Simulation summary

Crystal & Symmetry & Case & Method & Remark & Result \\
\hline
CsOsF$_6$ & R-3 & uniaxial [1-100] strain of +3% & PET-OMat-S (machine-learned potential) & - & lowest Γ-point phonon frequency excluding acoustic modes (imaginary reported as negative) 39.21 1/cm \\
Cu2TiF6 & P-31m & - & PBEsol & doubtful & direction-averaged optical dielectric constant 8.371; zero-frequency electronic refractive index (directional average) 2.893 \\